AlN(10-10) with a single F on each outermost Al and a single H on each outermost N, recoil ejection of AlF from the surface, single 14.74 eV recoil event, entire AlF fragment knocked perpendicularly away from the surface, initially held by 3 Al–N bonds with its Al atom 1.56 Å lower than the highest atom, lateral cell area 0.93 nm², 0 K / r²SCAN molecular dynamics / maximum retarding force on the recoiling AlF fragment: 6.26 eV/Å / AlF displacement along the outward normal at peak force: 1.04 Å / angle of departure from the surface normal as the recoiling AlF comes clear: 50 degrees / lateral kinetic energy of AlF as it clears the surface: 0.93 eV / E$_{kin}$ (rot. + vib.) of the outgoing AlF as it escapes the surface: 0.01 eV / E$_{kin}$ of the slab at the instant the ejected AlF clears the surface: 2.65 eV